Simulation summary

| formula | space group | case | method | result |
|---|---|---|---|---|
| NiMgS$_2$ | Fd$\bar{3}$m | - | LDA | DOS within ~0.4 eV of E$_F$ 0.719 states/eV per atom; spin polarization near E$_F$ 2.02 %; maximum atom-resolved spin moment 0.499 μ_B |
| TaNbC2 | P-6 | - | PBEsol | DOS within ~0.4 eV of E$_F$ 0.581 states/eV per atom |
| Ni$_4$YB | P6/mmm | [11$\bar{2}$0] axis strained uniaxially by +3% | PBE | DOS within ~0.4 eV of E$_F$ 0.586 states/eV per atom |
| Ta2Mo2SeTe7 | P3m1 | - | PBE | DOS within ~0.4 eV of E$_F$ 0.443 states/eV per atom |
| Al$_2$PtCo | P2/m | shear strain of +0.75% between the [100] and [010] directions | PBE | DOS within ~0.4 eV of E$_F$ 0.426 states/eV per atom |
| spinel Ti$_2$LiO$_4$ | Fd$\bar{3}$m | (001)-plane biaxial strain: -1.5% | AM05 | DOS within ~0.4 eV of E$_F$ 0.329 states/eV per atom |
| MoSiC2 | Pm | Pm order with 50% unlike pairs | PBE | DOS within ~0.4 eV of E$_F$ 0.490 states/eV per atom; E − E(R3m ordering) 0.010 meV per atom |
| Mo$_4$S$_2$Se$_3$Te$_3$ | Pm | - | LDA | DOS within ~0.4 eV of E$_F$ 0.374 states/eV per atom |